Calculated properties

With DFT (LDA), we obtain for ordered Zr0.5Ti0.5B2 [P6/mmm, #191] an electronic DOS in a window of about ±0.4 eV centered on the Fermi energy of 0.130 states/eV per atom.
With vdW-DF-cx, we obtain for Co2Fe2SiGe [Pmn2_1, #31] an electronic DOS in a window of about ±0.4 eV centered on the Fermi energy of 1.007 states/eV per atom, a spin polarisation near the Fermi level of -45.89 % and a maximum site-projected spin moment of 2.200 μ_B.
Calculations on the Re-Al compound Re2Al [I4/mmm, #139] with rSCAN yield an electronic DOS in a window of about ±0.4 eV centered on the Fermi energy of 0.424 states/eV per atom.
Calculations on Rh3Pt12Cu [P4/mmm] with PBEsol+SOC yield an electronic DOS in a window of about ±0.4 eV centered on the Fermi energy of 1.339 states/eV per atom.
With AM05, we obtain for Zr3Ta2Ge3 [P63/mcm] an electronic DOS in a window of about ±0.4 eV centered on the Fermi energy of 0.584 states/eV per atom.
With DFT (LDA), we obtain for In substituting for Si (next to 2 Nb, 9 Si and 3 Ta) in TaNb2Si6 [C222] (1 in 24) an electronic DOS in a window of about ±0.4 eV centered on the Fermi energy of 0.316 states/eV per atom.
Calculations on MnIn2SnO6 [R3] with DFT (PBEsol) yield an electronic DOS in a window of about ±0.4 eV centered on the Fermi energy of 0.214 states/eV per atom, a spin polarisation near the Fermi level of 94.13 % and a maximum site-projected spin moment of 4.146 μ_B.
Calculations on GaCo4CaSrB3 [C2, #5] with DFT (PBEsol) yield an electronic DOS in a window of about ±0.4 eV centered on the Fermi energy of 0.342 states/eV per atom.
Calculations on an Ag substitutional on Cu (Ag_Cu) (next to 2 Al, 8 Cu and 2 Ni) in Ni-Cu-Al compound NiCu6Al [P4/mmm, #123] (1 in 24) with DFT (r2SCAN) yield an electronic DOS in a window of about ±0.4 eV centered on the Fermi energy of 0.367 states/eV per atom.
With DFT (PBEsol), we obtain for a Ga substitutional on Au (Ga_Au) (next to 10 Au and 2 Sn) in Au-Sn compound Au5Sn [R32, #155] (5% Ga) (remark: doubtful) an electronic DOS in a window of about ±0.4 eV centered on the Fermi energy of 0.251 states/eV per atom.
Calculations on Sr2RuRhSi2 (strontium ruthenium rhodium silicide) [P-4m2, #115] with HLE17 yield an electronic DOS in a window of about ±0.4 eV centered on the Fermi energy of 0.525 states/eV per atom.
Calculations on Ba2Au4AgSi3 (barium gold silver silicide) [C222, #21] with DFT (PBEsol) yield an electronic DOS in a window of about ±0.4 eV centered on the Fermi energy of 0.394 states/eV per atom.
Calculations on the Cr-Au compound Cr3Au5 [Cmmm, #65] with DFT (PBEsol) (remark: not the ground state) yield an electronic DOS in a window of about ±0.4 eV centered on the Fermi energy of 0.838 states/eV per atom, a spin polarisation near the Fermi level of 42.66 %, an isotropic shear modulus μ (Hill approximation) of 34.67 GPa, a modulus of elasticity (Hill average) of 95.97 GPa, a maximum site-projected spin moment of 3.680 μ_B and a Hill-averaged Poisson ratio of 0.384.
Calculations on a Ge substitutional on Ga (Ge_Ga) (next to 9 Mn) in Mn-Ga compound Mn6Ga5 [P6_3/mmc, #194] (1 in 20) with DFT (r2SCAN) yield an electronic DOS in a window of about ±0.4 eV centered on the Fermi energy of 0.630 states/eV per atom, a spin polarisation near the Fermi level of -24.37 %, a net spin magnetic moment per cell of 65.06 μ_B and a maximum site-projected spin moment of 3.094 μ_B.
Calculations on a neutral In-site vacancy (V_In) (site 2 of 3) in Al2In3N3As2 [Cm, #8] (30-atom cell) with GAM yield an electronic DOS in a window of about ±0.4 eV centered on the Fermi energy of 0.296 states/eV per atom.
Calculations on Pt6ZnSb (platinum zinc antimonide) [Fm-3m, #225] with hybrid DFT (HSE06) yield an electronic DOS in a window of about ±0.4 eV centered on the Fermi energy of 0.431 states/eV per atom.